1. substitutional boron on an zirconium site in a-ZrB₂, mean over sites: PBEsol on r²SCAN geometries (remark: not checked against measurements; a learned potential made the glass; some hops differ from the host atom's; some hops don't start from their lowest state; sites were chosen for an easy hop of the host's atom) E_bind to an adjacent Zr vacancy (> 0 for attraction) -0.02 eV, activation energy offset from zirconium self-diffusion by vacancy hopping (migration energy difference minus vacancy binding energy) -0.58 eV
2. substitutional tantalum on an zirconium site in a-Ni₅₀Zr₅₀, mean over sites: r2SCAN meta-GGA (remark: not checked against measurements; a learned potential made the glass; only 1 site gave a value; sites were chosen for an easy hop of the host's atom) E_bind to an adjacent Zr vacancy (> 0 for attraction) -0.13 eV, hopping barrier to a neighbouring vacant Zr site 0.60 eV
3. substitutional beryllium on an zirconium site in a-ZrB₂, mean over sites: PBEsol on r²SCAN geometries (remark: not checked against measurements; a learned potential made the glass; some hops differ from the host atom's; sites were chosen for an easy hop of the host's atom) E_bind to an adjacent Zr vacancy (> 0 for attraction) 0.18 eV, activation energy offset from zirconium self-diffusion by vacancy hopping (migration energy difference minus vacancy binding energy) -1.36 eV
4. Sb on Zr's site in amorphous Cu50Zr50, mean over sites: PBEsol on r²SCAN geometries (remark: not checked against measurements; a learned potential made the glass; only 1 site gave a value; sites were chosen for an easy hop of the host's atom) E_bind to an adjacent Zr vacancy (> 0 for attraction) 0.03 eV, hopping barrier to a neighbouring vacant Zr site 0.49 eV
5. substitutional tin on an zirconium site in a-Ni₅₀Zr₅₀, mean over sites: r2SCAN meta-GGA (remark: not checked against measurements; a learned potential made the glass; only 2 sites gave a value; sites were chosen for an easy hop of the host's atom) E_bind to an adjacent Zr vacancy (> 0 for attraction) -0.03 eV, hopping barrier to a neighbouring vacant Zr site 0.24 eV